compound, space group, case, theory, remark, result
Y3CuAl5, P-62m, "(10-10) surface, 6.0 Å film", r2SCAN meta-GGA, -, density of states within about 0.2 eV of the Fermi level 0.777 states/eV per atom
Al1 Au2 Zn2, -, "slab model of the (010) surface, about 14 Å thick (on the ordered crystal's own axes), with Pd for the outermost Au", WC, "doubtful: the cells may differ in a second way, such as a distortion that only some of them made, so their differences needn't come from the stated change", density of states within about 0.2 eV of the Fermi level 0.303 states/eV per atom
Cr1 Ir2 Rh1, I-4m2, "(100) surface plane, 5.6 Å film", r2SCAN+rVV10, -, density of states within about 0.2 eV of the Fermi level 1.051 states/eV per atom; spin polarisation near the Fermi level 30.29 %; largest spin moment on one atom 3.473 μB
B4 Mn1 Nb1 Ta1, Imm2, "(010) surface plane, 8.0 Å film", HSE06 hybrid DFT, -, density of states within about 0.2 eV of the Fermi level 0.268 states/eV per atom; spin polarisation near the Fermi level -4.62 %; largest spin moment on one atom 3.589 μB
CrIr, P-6m2, "(11-20) surface, 9.3 Å film", TM, -, density of states within about 0.2 eV of the Fermi level 0.930 states/eV per atom
Bi2 La3 S1, P-3m1, -, r2SCAN+SOC, -, density of states within about 0.2 eV of the Fermi level 0.398 states/eV per atom
Ca1 Ga2 La2 Ni4, C2/m, "(110) surface plane, 7.6 Å film", DFT (PBEsol), -, density of states within about 0.2 eV of the Fermi level 0.765 states/eV per atom
Ti2TaFe, P4/mmm, -, optB86b-vdW, -, density of states within about 0.2 eV of the Fermi level 0.855 states/eV per atom; mean Fermi velocity 3.295 10⁵ m/s
Nb2 Te6 Zr1, C2/m, "two-dimensional (2D) nanosheet, 2 layers", optB86b-vdW, "doubtful: the cells may differ in a second way, such as a distortion that only some of them made, so their differences needn't come from the stated change", density of states within about 0.2 eV of the Fermi level 0.699 states/eV per atom
Al1 Co1 Ir2, -, "slab model of the (11-20) surface, about 8 Å thick, with Zn for the outermost Al", DFT (PBEsol), -, density of states within about 0.2 eV of the Fermi level 1.146 states/eV per atom; spin polarisation near the Fermi level -19.72 %; largest spin moment on one atom 1.504 μB
Bi1 Ni1 Sn6, C2/m, "(110) surface plane, 10.3 Å film", HISS, -, density of states within about 0.2 eV of the Fermi level 0.352 states/eV per atom
Nb1 Ru3 Ta1 Ti1, P4mm, -, r2SCAN+SOC, -, density of states within about 0.2 eV of the Fermi level 0.723 states/eV per atom
Ga2 Ge1 Pd8, Immm, "(010) surface plane, 10.5 Å film", r2SCAN+SOC, -, density of states within about 0.2 eV of the Fermi level 0.397 states/eV per atom
Al3 Co1 Sc3 Sn2, P-62m, "(10-10) surface plane, 6.0 Å film", r2SCAN meta-GGA, -, density of states within about 0.2 eV of the Fermi level 0.635 states/eV per atom
Nb1 Ni1, P4/mmm, "(110) surface plane, 5.7 Å film", optB88-vdW, -, density of states within about 0.2 eV of the Fermi level 1.025 states/eV per atom
Sn4 Sr3 Zn2, C2/m, -, HSE06 hybrid DFT, -, density of states within about 0.2 eV of the Fermi level 0.183 states/eV per atom
Hf2InN, R3m, "(11-20) surface, 4.8 Å film", HSE06 hybrid DFT, -, density of states within about 0.2 eV of the Fermi level 0.575 states/eV per atom
Mo1 Ta1 W2, P4mm, "(110) surface plane, 9.0 Å film", HSE06 hybrid DFT, -, density of states within about 0.2 eV of the Fermi level 0.534 states/eV per atom
Au3 Co2 Ti3, P-62m, -, HSEsol, -, density of states within about 0.2 eV of the Fermi level 0.512 states/eV per atom
Ba2 Cu4 Zn5, C2/m, "(100) surface plane, 15.3 Å film", r2SCAN meta-GGA, -, density of states within about 0.2 eV of the Fermi level 0.451 states/eV per atom
Co2 Ge2 Sc1 Zn1, P-3m1, -, DFT (PBEsol), -, density of states within about 0.2 eV of the Fermi level 0.598 states/eV per atom; shear modulus (Hill average) 59.61 GPa; Young's modulus (Hill average) 155.7 GPa; elastic constant C11 271.8 GPa; elastic constant C12 112.5 GPa; elastic constant C13 75.33 GPa
Zr2CoGa, P21/m, "(010) surface, 3.7 Å film", DFT-LDA, -, density of states within about 0.2 eV of the Fermi level 1.020 states/eV per atom
Nb2 Ta1, Cmmm, "(010) surface plane, 6.9 Å film", SCAN+rVV10, -, density of states within about 0.2 eV of the Fermi level 1.313 states/eV per atom
Al4 Ge2 Rh1 Y2, I4/mmm, -, r2SCAN+rVV10, -, density of states within about 0.2 eV of the Fermi level 0.242 states/eV per atom